## HfO2 in Pca21, F on O's site next to N on O's site, charge +1, spin 1/2, on the O site with 3 Hf at a mean 2.10 Å and the O site with 3 Hf at a mean 2.10 Å, about C1 symmetry, nucleus: O with 3 Hf at 2.03 to 2.15 Å, 2.81 Å from the atom with the most spin
DD-PBE0 on HSE06 geometries results
remark: the electron may be partly the host's own
¹⁷O isotropic hyperfine coupling constant: -9.13 MHz
uniaxial hyperfine constant b of the oxygen-17 nucleus (A∥ = a + 2b): -4.00 MHz
CQ(¹⁷O): 1.88 MHz
net spin within the atom's Voronoi cell: 0.022 electrons

## alpha-Al₂O₃ in R3̄c, Cr_{Al}, charge -1, spin 2, about C1 symmetry, nucleus: O with 3 Al at 1.80 to 1.92 Å and 1 Cr at 2.20 Å, 2.2 Å from the atom with the most spin
PBEsol on HSE06 geometries results
¹⁷O isotropic hyperfine coupling constant: -14.6 MHz
uniaxial hyperfine constant b of the oxygen-17 nucleus (A∥ = a + 2b): -1.57 MHz
CQ(¹⁷O): 2.60 MHz
net spin within the atom's Voronoi cell: 0.066 electrons